When sulfur at a substitutional site (S$_{\mathrm{C}}$) in diamond (C) (defect charge +1, spin magnetic moment 1 μ$_B$) is calculated with hybrid DFT (HSE06) (remark: from a small supercell, whose images affect the defect strongly; the force constants are rough), the S–C stretching force constant for the 3 nearest C neighbors is 20.4 eV/Å² and the S–C stretching force constant for the 4th nearest C atom is 11.8 eV/Å².
We ran r2SCAN+rVV10 on rev-vdW-DF2 geometries on an ordered monolayer of the sulfonic acid C12H26O3S (R-SO3H → RSO3* + H*, R = dodecyl, H* on a surface anion) on adsorbate-free monoclinic HfO$_2$($\bar{1}$11) surface (remark: this kind of calculation missed its lab check) and found that its packing density with the lower energy per molecule (2.29 vs. 4.58) is 2.29 molecules/nm².
When an O atom (bonded to 2 In, 1 Ga and 1 Zn; 3.51 Å from the defect) at an O vacancy (charge 0; the missing O was bonded to 3 In and 1 Zn; nearest metals Zn at 1.7 Å, In at 2.1 Å, In at 2.1 Å, In at 2.6 Å and In at 3.5 Å) in amorphous In-Ga-Zn-O (In:Ga:Zn = 2:1:1) is calculated with LAK on r2SCAN geometries (remark: such values missed their lab check; a learned potential made the glass), the C_Q(¹⁷O) is 3.12 MHz.
We ran rev-vdW-DF2 on Mo–(CH$_3$)$_3$CN bond cleavage in adsorbed Mo((CH$_3$)$_3$CN) on Mo(321), with both fragments staying adsorbed and found that its Mo-N separation at the saddle point for the dissociating bond is 3.16 angstrom, its transition-state imaginary-mode wavenumber with immobile slab atoms, sign dropped is 86 cm-1, its net charge on the adsorbate at the saddle point (Bader partitioning) is -0.90 e and its zero-point vibrational energy correction to the forward reaction barrier is -0.01 eV.
When gaseous FeCpCl(CO)2⁺ (doublet, cation of: dicarbonylchloro(cyclopentadienyl)iron) is calculated with ωB97X-D3(BJ), the maximum C–Fe–Cp_cent angle is 125 deg and the angle subtended at Fe by Cl and the cyclopentadienyl ring centre is 126 deg.
When a freestanding Al$_2$O$_3$ thin film with (001) surfaces and 6 cation layers derived from the bulk θ structure (C2/m) (2×1 slab supercell, top and bottom each binding 3 H$_2$O per 34 Å² cell, (hkl) in the 11.8 × 2.9 × 5.6 Å setting) is calculated with one-shot HSE06 on r2SCAN+rVV10 orbitals and geometries (remark: not checked against measurements; some molecules are loosely bound and turn easily; sensitive to the arrangement of H; the k-mesh can miss a band edge), the electron affinity (E$_{vac}$ − bulk E$_C$), higher-E$_{vac}$ face is 1.66 eV and the E$_{vac}$ − E$_{CBM}$(bulk) at the face with the lower vacuum level is 1.18 eV.
We ran transition-state theory on r2SCAN+rVV10 on the reaction O-H* + Ru(PhEt)(Et-chd) → O-Ru(PhEt)(Et-chd·H)* (Ru(PhEt)(Et-chd) = (1-ethyl-1,4-cyclohexadiene)(ethylbenzene)ruthenium) at a full inhibitor layer of (dimethylamino)trimethylsilane (bound by SiMe3(NMe2) + H* → SiC3H9* + C2H7N; 0.7 per nm²) on methylated a-SiO$_2$ representing SiOCH, with surface densities of 2.8 nm⁻² for Si-CH$_3$ and 1.4 nm⁻² for OH (in-plane cell area 1.45 nm², pressure of the gas 10 Pa) (remark: not checked against measurements; a spectator ligand has slipped on or left its metal; one patch of a glass that a learned potential made; the slab may have a lower form; with estimated vibrations) and found that its log10(k_−1/s⁻¹) for the reverse step at 250 °C is -0.2.
We ran DD-PBE0 on HSE06 geometries on lithium on the zinc site (Li$_{\mathrm{Zn}}$) in InGaZnO$_4$ in P2/m, no. 10 (Ga and Zn ordered in rows, charge 0, spin 1/2, about C1 symmetry, nucleus: O with 2 Ga at 1.86 to 2.12 Å and 2 Zn at 2.03 to 2.04 Å, 2.64 Å from the atom with the most spin) and found that its isotropic part of the ¹⁷O hyperfine tensor is -5.62 MHz, its ¹⁷O dipolar hyperfine coupling T (A∥ = a$_{iso}$ + 2T) is -9.67 MHz, its ¹⁷O quadrupolar coupling constant C$_Q$ is -2.72 MHz and its site spin magnetisation (Voronoi-cell integration) is 0.051 electrons.
When interstitial C in diamond cubic Si in Fd-3m (charge +1, spin 1/2, about C2v symmetry, nucleus: Si with 4 Si at 2.34 to 2.36 Å, 5.32 Å from the atom with the most spin, mean of 4 alike) is calculated with DD-PBE0 on HSE06 geometries, the site spin magnetisation (Voronoi-cell integration) is 0.011 electrons.
When the aqueous cleavage of the Si-O bond of Si(OH)F2-OSiH3 (a cluster model of SiO2) by HCl (3 further explicit waters, etchant at 1 mol/L, its parts already together, an alternative to the lowest path found, associative path) is calculated with ωB97M-V/C-PCM//B3LYP-D4 (remark: this method missed its lab check), the Gibbs free energy barrier at 25 °C (largest rise from the reactants or any preceding minimum) is 83.2 kJ mol⁻¹.
We ran DFT (r2SCAN) on a near-interfacial silicon vacancy in a SiO$_2$/Si$_{0.75}$Ge$_{0.25}$ heterostructure ((001) orientation, Si$_{0.75}$Ge$_{0.25}$ strained in plane to match silicon) (depth in Si$_{0.75}$Ge$_{0.25}$ = 3.3 Å relative to interface 2, first-shell neighbours 1×Ge, 3×Si) (remark: one site in one model; a metastable level in HSE06; the defect moves or rebonds away from this site; a nearby site is lower; a lower state of another sort isn't counted; not converged with the cell's size; the same calculation in HSE06 missed its lab check) and found that its (+2/+1) charge transition level above the VBM of Si$_{0.75}$Ge$_{0.25}$ is 0.00 eV.
We ran scalar-relativistic MP2 on an isolated pair of neutral Li and Re atoms (lowest electronic state found, head-on collision, by centre-of-mass energy) (remark: not checked against measurements; lacks spin-orbit coupling, which matters here) and found that its minimum interatomic separation R$_{min}$ in a collision at 1 eV is 1.940 angstrom, its minimum interatomic separation R$_{min}$ in a collision at 3 eV is 1.654 angstrom, its minimum interatomic separation R$_{min}$ in a collision at 10 eV is 1.249 angstrom, its minimum interatomic separation R$_{min}$ in a collision at 30 eV is 0.991 angstrom and its minimum interatomic separation R$_{min}$ in a collision at 100 eV is 0.740 angstrom.